- monoclinic Dy5AsSe5 (space group C2/m): r2SCAN with the coupling to phonons γ (r2SCAN) 8.77 mJ/(mol K²)
- orthorhombic La2SnO5 (space group Pnma): HSE calculated band gap E_g 4.56 eV
- rhombohedral Ti3Nb3Ga2 (space group R32): GGA-PBEsol crystallographic density D_x 7.18 g cm⁻³, energy relative to the most stable decomposition products 57 meV/atom, DOS at E_F 1.53 per eV per atom
- rhombohedral Cu3RuO6 (space group R-3): r²SCAN T_vis (daylight, 10 nm thick film) 35 %, plasmonic FOM (−Re ε/Im ε) at 633 nm 0.00, reflectivity at 633 nm 45 %, variation of reflectance R with polarisation at 633 nm 5 points, average interband ε_2 from 800 to 2500 nm 16.7, volume-normalized absorption cross-section of a small spherical particle in water, averaged over λ = 700–1350 nm 6.2 μm² per μm³
- hexagonal Rh3Sn2Sb (space group P-62m): GGA-PBEsol bulk elastic modulus 146 GPa
- NaMg5CdInO8 (space group Immm): r2SCANh magnetic moment per atom 0.00 μB per atom
- triclinic Ca4HfN4 (space group P-1): r²SCAN shear elastic modulus 45 GPa, modulus of elasticity 115 GPa
- hexagonal Hf2Se (space group P63/mmc): r²SCAN cell volume per atom 20.9 Å^3/atom
- orthorhombic HgZn2AsI3(0 1 0) surface (space group Pmm2): r2SCAN+rVV10 surface energy 0.29 J m-2
- triclinic Na4Cu2TiSnO8 (space group P-1): r2SCAN+U cell volume per atom 11.0 Å^3/atom
- orthorhombic Ba3Sc2IrO9 (space group Immm): r2SCAN, with PBEsol+U's ε∞ max. Gamma-point phonon frequency (incl. LO/TO splitting) 763 cm-1, highest principal index of refraction 2.93
- CaAu2Si2 (space group I4/mmm): r²SCAN width of the hyperbolic energy window 0.00 eV, L* value 71, a* 2, lowest plasma energy ħω_p over all polarisations 5.49 eV, ratio of the two largest principal plasma energies (smaller/larger) 0.89, solar absorptance of a flat surface 44 %
- cubic CsTlNi2Cr3O12 (space group P213): r2SCAN+U calculated smallest valence-to-conduction band separation at the same k-point 2.79 eV
- rhombohedral Li2Ti3N4 (space group R-3m): r2SCAN, for the best-conducting or the mean polarisation lowest plasmon energy for the most conductive or the average polarisation 1.89 eV
- tetragonal AgIn5 (space group P4/mmm): r²SCAN cell volume per atom 24.3 Å^3/atom
- rhombohedral Tl2CuCdScTe4 (space group R3m), temperature: 600, bands: hse06, doping: 19: Boltzmann transport at a constant relaxation time (r2SCAN's bands fitted to HSE06's, with spin-orbit coupling) CRTA Seebeck coefficient α at n_h = 10¹⁹ cm⁻³ and T = 600 K 322 μV/K, conductivity effective mass m*_c for 10¹⁹ cm⁻³ p-type doping at 600 K 0.49 m_e, N_v*K* for 10¹⁹ holes/cm³ at T = 600 K 1.4, maximum p-type power factor at 600 K (τ = 10 fs) 10.9 μW/(cm K²), maximum p-type power factor along the best axis at 600 K (τ = 10 fs) 14.1 μW/(cm K²), ratio of the maximum p-type power factor along the best axis to the worst-axis power factor at the same carrier concentration and 600 K 2.9